Simulation summary

Q: What does HSE06 give for interstitial H near the interface of orthorhombic HfO2(100) on amorphous SiO2 (1.9 Å into the amorphous SiO2 from interface 1, bonded to 1 O at charge +1, bonded to 1 Si at charge -1) (remark: one site in one model; shallow levels aren't counted; its depth differs with its charge)?
A: The most stable charge state for E_F at the valence band maximum of orthorhombic HfO₂ is 1 e and the favoured charge state with the Fermi level at the conduction band edge of orthorhombic HfO₂ is -1 e.